{"formula": "cristobalite-type BPO₄", "case": "-1.5% uniaxial strain along [110]", "xc": "MACE-MPA-0 (machine-learned potential)", "energy relative to the unstrained cell [meV/atom]": 0.738, "uniaxial stress, positive in tension [GPa]": -1.396}
{"formula": "Sr₂TiSnO₆", "sg": "I4/m", "case": "+1% uniaxial strain along [001]", "xc": "SevenNet-l3i5 (machine-learned potential)", "energy relative to the unstrained cell [meV/atom]": 0.826, "uniaxial stress, positive in tension [GPa]": 2.013}
{"formula": "BiF3", "sg": "Pnma", "case": "+1% biaxial strain in the (001) plane", "xc": "PET-OMAD-S+D3(BJ) (machine-learned potential)", "energy relative to the unstrained cell [meV/atom]": 1.215, "mean in-plane stress, positive in tension [GPa]": 1.491}
{"formula": "Sc₅Ga₂N₇", "sg": "R3̄m", "case": "+1.5% biaxial strain in the (0001) plane", "xc": "PET-OMat-S+D3(BJ) (machine-learned potential)", "energy relative to the unstrained cell [meV/atom]": 7.046, "mean in-plane stress, positive in tension [GPa]": 6.881}
{"formula": "AsGaSe2Te", "case": "sheet, +1.5% biaxial strain in its plane", "xc": "DFT-LDA", "energy relative to the unstrained cell [meV/atom]": 3.716, "mean in-plane stress, positive in tension [N/m]": 1.543}
{"formula": "HfZr₃O₈", "sg": "P4̄m2", "case": "-3% biaxial strain in the (001) plane", "xc": "MACE-MPA-0+D3(BJ) (machine-learned potential)", "energy relative to the unstrained cell [meV/atom]": 36.20, "mean in-plane stress, positive in tension [GPa]": -17.49}
{"formula": "LaLuSi₂O₇", "sg": "C2", "case": "+4.5% shear strain between [100] and [010]", "xc": "DFT (PBE)", "energy relative to the unstrained cell [meV/atom]": 3.593, "shear stress [GPa]": 1.852}
{"formula": "TlMnF₃", "sg": "Pm3̄m", "case": "+1.5% uniaxial strain along [001]", "xc": "PET-OMat-S (machine-learned potential)", "energy relative to the unstrained cell [meV/atom]": 0.831, "uniaxial stress, positive in tension [GPa]": 1.081}
{"formula": "HfTi3Si8", "sg": "C222", "case": "+2% biaxial strain in the (001) plane", "xc": "SevenNet-l3i5 (machine-learned potential)", "energy relative to the unstrained cell [meV/atom]": 9.833, "mean in-plane stress, positive in tension [GPa]": 5.208}
{"formula": "In₃AlSb₄", "sg": "Cm", "case": "+3% biaxial strain in the (010) plane, other dimensions held", "xc": "DFT (PBEsol)", "energy relative to the unstrained cell [meV/atom]": 17.92, "mean in-plane stress, positive in tension [GPa]": 2.755}
{"formula": "HfWO₅", "sg": "Pm", "case": "+4.5% biaxial strain in the (100) plane", "xc": "MACE-MPA-0 (machine-learned potential)", "energy relative to the unstrained cell [meV/atom]": 62.11, "mean in-plane stress, positive in tension [GPa]": 14.83}
{"formula": "Cd₅HgS₆", "sg": "P3m1", "case": "+1.12% shear strain between [0001] and [11-20]", "xc": "MACE-MPA-0 (machine-learned potential)", "energy relative to the unstrained cell [meV/atom]": 0.133, "shear stress [GPa]": 0.143}
{"formula": "LaCoAl₄", "sg": "Pmma", "case": "-2.4% uniaxial strain along [001]", "xc": "CHGNet 0.3.0 (machine-learned potential)", "energy relative to the unstrained cell [meV/atom]": 1.138, "uniaxial stress, positive in tension [GPa]": -0.751}
{"formula": "Pb₃S₂Se", "sg": "I4/mmm", "case": "+1% biaxial strain in the (001) plane, other dimensions held", "xc": "DFT (PBEsol)", "energy relative to the unstrained cell [meV/atom]": 2.433, "mean in-plane stress, positive in tension [GPa]": 1.484}
{"formula": "HfZrO₄", "sg": "P4̄m2", "case": "+1.5% biaxial strain in the (001) plane", "xc": "revPBE", "energy relative to the unstrained cell [meV/atom]": 8.039, "mean in-plane stress, positive in tension [GPa]": 7.416}
{"formula": "In3GaSbAs3", "sg": "R3m", "case": "+1% biaxial strain in the (0001) plane, other dimensions held", "xc": "DFT (PBE)", "energy relative to the unstrained cell [meV/atom]": 2.046, "mean in-plane stress, positive in tension [GPa]": 1.114}
{"formula": "WS₂", "sg": "P6₃/mmc", "case": "-0.8% biaxial strain in the (0001) plane", "xc": "PBE+D3(BJ)", "energy relative to the unstrained cell [meV/atom]": 2.224, "mean in-plane stress, positive in tension [GPa]": -2.482}
{"formula": "WMoSe₄", "case": "nanosheet, +1.6% biaxial strain in its plane", "xc": "GFN1-xTB (tight binding)", "energy relative to the unstrained cell [meV/atom]": 5.339, "mean in-plane stress, positive in tension [N/m]": 1.630}
{"formula": "HfSnS₂Se₂", "case": "nanosheet, -3% uniaxial strain in its plane, at right angles to a shortest lattice vector", "xc": "MACE-MPA-0 (machine-learned potential)", "energy relative to the unstrained cell [meV/atom]": 6.406, "uniaxial stress, positive in tension [N/m]": -1.690}
{"formula": "Ta₂NiS₅", "sg": "Cmcm", "case": "+0.5% biaxial strain in the (010) plane", "xc": "PET-OMAD-S+D3(BJ) (machine-learned potential)", "energy relative to the unstrained cell [meV/atom]": 0.455, "mean in-plane stress, positive in tension [GPa]": 0.799}
{"formula": "Zn2SSe", "sg": "P3m1", "case": "+1.6% biaxial strain in the (0001) plane", "xc": "Stillinger-Weber (force field)", "energy relative to the unstrained cell [meV/atom]": 4.474, "mean in-plane stress, positive in tension [GPa]": 2.071}
{"formula": "LiNbO₃", "sg": "C2/m", "case": "+0.8% uniaxial strain along [010]", "xc": "DFT-LDA", "energy relative to the unstrained cell [meV/atom]": 0.364, "uniaxial stress, positive in tension [GPa]": 1.317}
{"formula": "MnFeBr₄", "case": "nanosheet, +2% uniaxial strain in its plane, at right angles to a shortest lattice vector", "xc": "RPBE", "remark": "doubtful: it includes the strain energy of another functional's geometry", "energy relative to the unstrained cell [meV/atom]": -6.024}
{"formula": "Sc₂In₂GaN₅", "sg": "R3m", "case": "+1.5% biaxial strain in the (0001) plane", "xc": "PET-OMat-S+D3(BJ) (machine-learned potential)", "energy relative to the unstrained cell [meV/atom]": 6.703, "mean in-plane stress, positive in tension [GPa]": 6.046}
{"formula": "RbBSe3", "sg": "P21/c", "case": "+1.6% biaxial strain in the (100) plane", "xc": "PET-OMAD-S (machine-learned potential)", "energy relative to the unstrained cell [meV/atom]": 1.746, "mean in-plane stress, positive in tension [GPa]": 0.634}
{"formula": "SnGe₆Si", "sg": "R3m", "case": "+2% biaxial strain in the (11-20) plane", "xc": "PET-OMAD-S (machine-learned potential)", "energy relative to the unstrained cell [meV/atom]": 7.464, "mean in-plane stress, positive in tension [GPa]": 2.450}
{"formula": "Ga2AlN3", "sg": "P3m1", "case": "+1.2% uniaxial strain along [11-20]", "xc": "PET-MAD-S 1.6+D3(BJ) (machine-learned potential)", "energy relative to the unstrained cell [meV/atom]": 1.471, "uniaxial stress, positive in tension [GPa]": 3.597}
{"formula": "ScSnSe2I", "sg": "I-4m2", "case": "+3% uniaxial strain along [001]", "xc": "revPBE", "energy relative to the unstrained cell [meV/atom]": 4.860, "uniaxial stress, positive in tension [GPa]": 1.493}
{"formula": "GaInAsSb", "sg": "R3m", "case": "+4.5% uniaxial strain along [0001], other dimensions held", "xc": "DFT-LDA", "energy relative to the unstrained cell [meV/atom]": 18.22, "uniaxial stress, positive in tension [GPa]": 4.602}
{"formula": "SiO₂", "sg": "P6₂22", "case": "+1.5% biaxial strain in the (10-10) plane", "xc": "DFT (PBEsol)", "energy relative to the unstrained cell [meV/atom]": 3.915, "mean in-plane stress, positive in tension [GPa]": 3.090}
{"formula": "In₂PAs", "sg": "R3m", "case": "+2.4% biaxial strain in the (0001) plane", "xc": "PBE+D3(BJ)", "energy relative to the unstrained cell [meV/atom]": 11.27, "mean in-plane stress, positive in tension [GPa]": 2.682}
{"formula": "LiGaCl4", "sg": "C2/m", "case": "-1.5% uniaxial strain along [010]", "xc": "PBE+D3(BJ)", "energy relative to the unstrained cell [meV/atom]": 1.044, "uniaxial stress, positive in tension [GPa]": -1.001}